Simulation summary

According to r2SCAN+rVV10, the band of the O-H stretch of hydrogen-bonded OH bonded to Si (one mode per cell) at the reacting site before the step O-HfCl2(OH)* + H2O → O-HfCl(OH)2* + HCl (earlier: HfCl4 binds at O-H and loses Cl as HCl, then H2O replaces the grafted group's Cl with OH, releasing HCl) on hydroxylated α-cristobalite SiO2(101) (single silanols, 4.9 OH/nm²) (1.6 nm² per periodic cell) has an avg. bond length (stretching bonds) of 0.979 angstrom, an interatomic force constant along the bond axis, from the Cartesian Hessian of 40.9 eV/Å² and a hydrogen-bonded H···O separation of 1.76 angstrom.